Calculated properties

| crystal | space group | case | method | remark | result | experiment |
|---|---|---|---|---|---|---|
| La4Zn8In3Ga | Fmm2 | - | DFT-PBEsol | - | electronic DOS in a window of about ±0.4 eV centered on the Fermi energy 0.459 states/eV per atom; mixing enthalpy with respect to Pmma LaZn2In and Pmma LaZn2Ga 7.559 meV per atom | - |
| BaIrO3 | C2/c | As atom occupying an O lattice site (site 5 of 5), sublattice concentration 1/18 | HSEsol | - | electronic DOS in a window of about ±0.4 eV centered on the Fermi energy 0.379 states/eV per atom | - |
| Hf4BC3 | Pm-3m | F atom occupying a B lattice site, sublattice concentration 1/4 | DFT-PBEsol | - | electronic DOS in a window of about ±0.4 eV centered on the Fermi energy 0.196 states/eV per atom | - |
| Ru3IrNiAl5 | P4mm | Fe substituting for Ni, 1 in 4 | DFT-PBEsol | - | electronic DOS in a window of about ±0.4 eV centered on the Fermi energy 0.543 states/eV per atom; spin polarization ratio near the Fermi energy -6.15 % | - |
| Cd4SSe3 | C2/m | - | DFT-HSE06 | doubtful: the average over energy may be far from the value at the Fermi level itself, and can even change the other way | electronic DOS in a window of about ±0.4 eV centered on the Fermi energy 0.090 states/eV per atom | - |
| Ca4AuBi3 | P4/mmm | Hg atom occupying an Au lattice site, sublattice concentration 1/4 | r2SCAN+SOC | - | electronic DOS in a window of about ±0.4 eV centered on the Fermi energy 0.354 states/eV per atom | - |
| fcc Ir | Fm-3m | substitutional Pt impurity, sublattice concentration 1/27 | DFT-PBEsol | - | electronic DOS in a window of about ±0.4 eV centered on the Fermi energy 0.946 states/eV per atom | - |
| Mn2Fe3Ni3 | P4mm | - | DFT-HSE06 | - | electronic DOS in a window of about ±0.4 eV centered on the Fermi energy 0.312 states/eV per atom; spin polarization ratio near the Fermi energy -37.04 %; maximum site-projected spin moment 3.904 μB | - |
| L12 FePd3 | Pm-3m | Cd atom occupying a Fe lattice site, sublattice concentration 1/8 | DFT (LDA) | - | electronic DOS in a window of about ±0.4 eV centered on the Fermi energy 1.085 states/eV per atom; spin polarization ratio near the Fermi energy -44.86 %; total magnetization of the cell 28.91 μB; maximum site-projected spin moment 3.149 μB | - |
| Si7C3 | Cm | - | r2SCAN+D3(BJ)-ATM | - | electronic DOS in a window of about ±0.4 eV centered on the Fermi energy 0.113 states/eV per atom | - |
| Ba2Sr2Pd | P4/mmm | neutral Sr vacancy (10-fold site), 30-atom cell | BEEF-vdW | - | electronic DOS in a window of about ±0.4 eV centered on the Fermi energy 0.968 states/eV per atom | - |
| CoNiCuSi | F-43m | - | DFT-HSE06 | - | electronic DOS in a window of about ±0.4 eV centered on the Fermi energy 0.311 states/eV per atom; spin polarization ratio near the Fermi energy -18.33 % | - |
| Pt5Pd7 | Cm | Ni atom occupying a Pd lattice site (site 4 of 7), sublattice concentration 1/21 | DFT-PBEsol | - | electronic DOS in a window of about ±0.4 eV centered on the Fermi energy 1.590 states/eV per atom; spin polarization ratio near the Fermi energy -5.45 % | - |
| La2MnIr3Si4 | C222 | As substituting for Si (site 3 of 3), 1 in 12 | DFT-PBEsol | - | electronic DOS in a window of about ±0.4 eV centered on the Fermi energy 0.687 states/eV per atom; spin polarization ratio near the Fermi energy -12.79 %; total magnetization of the cell 6.661 μB; maximum site-projected spin moment 2.333 μB | - |
| ZnGeH6 | R-3 | - | SCAN | - | electronic DOS in a window of about ±0.4 eV centered on the Fermi energy 0.096 states/eV per atom | - |
| RuNiCu8Al2 | P3m1 | Au atom occupying a Ni lattice site, sublattice concentration 1/4 | HISS | - | electronic DOS in a window of about ±0.4 eV centered on the Fermi energy 0.301 states/eV per atom | - |
| LaPd5Ge2 | C2/m | - | DFT-r2SCAN | - | electronic DOS in a window of about ±0.4 eV centered on the Fermi energy 0.466 states/eV per atom | - |
| Nb8NiPt3 | I4mm | - | DFT-PBEsol | - | electronic DOS in a window of about ±0.4 eV centered on the Fermi energy 0.847 states/eV per atom; GH 60.91 GPa; Young's modulus E in the Hill approximation 166.7 GPa; highest Γ-point phonon frequency of the simulation cell 243.7 cm-1; mixing enthalpy with respect to P4/nmm Nb2Pt and P4/nmm Nb2Ni -1.598 meV per atom; Poisson's ratio νH in the Hill approximation 0.368 | - |
| La5CSe4 | I4 | - | v2-sregTM | - | electronic DOS in a window of about ±0.4 eV centered on the Fermi energy 0.470 states/eV per atom | - |
| Si2CGe | Cm | neutral antisite Ge on the Si sublattice (site 8 of 8), periodic cell with 48 atoms | GFN1-xTB (tight binding) | - | electronic DOS in a window of about ±0.4 eV centered on the Fermi energy 0.121 states/eV per atom | - |
| CaVB4 | P6/mmm | Ti substituting for V, 1 in 4 | TPSS | - | electronic DOS in a window of about ±0.4 eV centered on the Fermi energy 0.327 states/eV per atom | - |
| BaGa2Ge2 | Cmcm | neutral Ga vacancy, 30-atom cell | DFT-PBEsol | - | electronic DOS in a window of about ±0.4 eV centered on the Fermi energy 0.291 states/eV per atom | - |
| Ta4Pt | I4/m | neutral Pt vacancy, periodic cell with 25 atoms | r2SCAN+rVV10+SOC | - | electronic DOS in a window of about ±0.4 eV centered on the Fermi energy 0.763 states/eV per atom | - |
| Sc2MnPt9 | P4/mmm | neutral interstitial H atom, periodic cell with 24 atoms | DFT-PBEsol | - | electronic DOS in a window of about ±0.4 eV centered on the Fermi energy 0.635 states/eV per atom; spin polarization ratio near the Fermi energy 20.62 %; total magnetization of the cell 8.114 μB; maximum site-projected spin moment 3.781 μB | - |
| Nb2SSe3 | P-6m2 | - | rVV10 | - | electronic DOS in a window of about ±0.4 eV centered on the Fermi energy 0.753 states/eV per atom | - |
| cubic perovskite SrFeO3 | Pm-3m | - | DFT-r2SCAN | - | electronic DOS in a window of about ±0.4 eV centered on the Fermi energy 0.165 states/eV per atom; spin polarization ratio near the Fermi energy 11.20 %; maximum site-projected spin moment 3.291 μB | ordered moment 2.7 μB (perovskite, for Fe, 77 K, helical spin structure) |
| NiSn2 | Fm-3m | neutral interstitial H atom, periodic cell with 24 atoms | r2SCAN+SOC | - | electronic DOS in a window of about ±0.4 eV centered on the Fermi energy 0.351 states/eV per atom | - |
| Heusler TiCo2Al | Fm-3m | W substituting for Ti, 25% W | LDA (VWN) | - | electronic DOS in a window of about ±0.4 eV centered on the Fermi energy 0.715 states/eV per atom; spin polarization ratio near the Fermi energy 17.80 %; total magnetization of the cell 5.357 μB; maximum site-projected spin moment 0.694 μB | - |
| Ta2Si | I4/mcm | Pt atom occupying a Ta lattice site, sublattice concentration 1/16 | DFT-HSE06 | - | electronic DOS in a window of about ±0.4 eV centered on the Fermi energy 0.416 states/eV per atom | - |
| Mg4Rh7As6 | Im-3m | Zn substituting for Mg, 1 in 8 | vdW-DF3-opt2 | - | electronic DOS in a window of about ±0.4 eV centered on the Fermi energy 0.376 states/eV per atom | - |
| SrLaIr | P3m1 | - | DFT-PBEsol | - | electronic DOS in a window of about ±0.4 eV centered on the Fermi energy 0.513 states/eV per atom | - |
| SrGe2P2 | R-3m | - | r2SCAN+rVV10 | - | electronic DOS in a window of about ±0.4 eV centered on the Fermi energy 0.086 states/eV per atom | - |